Crystal & Space group & Functional & Result \\
\hline
Sr2Cs5F9 & C2/m, monoclinic & DFT-r2SCAN & density ρ 4.30 g/cm3; cohesion energy 4.28 eV atom⁻¹ \\
Fe3W7N12 & C2/m & DFT-r2SCAN & volume 10.3 A^3/atom \\
VZn2O4 & Imma, orthorhombic & r2SCAN+U & largest site-resolved magnetic moment 0.80 μ_B; saturation magnetisation μ_0M_s 0.00 T; energetic preference for ferromagnetism over the lowest-lying alternative ordering -7 meV per magnetic atom \\
Sc3KO5 & R32, rhombohedral & DFT-PBE & net magnetization 0.00 μB per atom \\